Computed values

DD-PBE0 on HSE06 geometries run on wurtzite gallium(III) nitride (space group P63mc), defect pair of Fe at the Ga position and P at the N position, charge -1, spin 2, about Cs symmetry finished: sum of Fe atomic spin populations = 3.48 electrons, sum of Ga atomic spin populations = 0.11 electrons, sum of N atomic spin populations = 0.34 electrons, sum of P atomic spin populations = 0.07 electrons
r2SCAN on HSE06 geometries run on β-gallia (space group C2/m), defect pair of Fe at the Ga position and S at the O position, charge 0, spin 5/2, on the O site with 3 Ga at a mean 1.91 Å and the Ga site with 6 O at a mean 2.00 Å, about C1 symmetry finished: sum of Fe atomic spin populations = 4.13 electrons, sum of Ga atomic spin populations = 0.05 electrons, sum of O atomic spin populations = 0.66 electrons, sum of S atomic spin populations = 0.15 electrons